## a regular C-C bond near the interface of SiO2 on the polar faces of 4H-SiC (model 4), 1.1 Å into the 4H-SiC from interface 1, the Si face, (0001), of 4H-SiC against SiO2, total charge 0, reaction: C-C + NH3 → C-NH2 + H-C
r²SCAN+rVV10 results
remark: one path at one site in one model; not checked against measurements
Ea (forward): 3.14 eV
reverse energy barrier: 1.79 eV
ΔE = E_final − E_initial: 1.35 eV

## regular Si-N bond near the interface of nitrided SiO2 on Si(001), 1.5 Å into the amorphous SiO2 from interface 1, total charge 0, reaction: Si-N + H2 → Si-H + H-N
HSE06 results
remark: one path at one site in one model; may include a change elsewhere in the stack; the reactants have a lower arrangement; not checked against measurements
Ea (forward): 1.98 eV
ΔE = E_final − E_initial: 0.06 eV